Calculated properties

crystal	case	functional	remark	Bader charge of Hf (ground state) [e]	Bader charge of Hf (with the core hole, counting its charge) [e]
monoclinic HfO2(-111) hydroxylated to 2.3 bridged and 2.3 terminal OH groups/nm²	surface Hf atom (bonded to 6 O, and to F of the adsorbate; 1.6 Å below the adsorbate-free surface's top heavy atom) beside intact adsorbed SiMe3F, surface coverage 0.76 nm⁻²	r²SCAN on r²SCAN+rVV10 geometries	at best metastable, as a reacted form is lower	2.69	2.84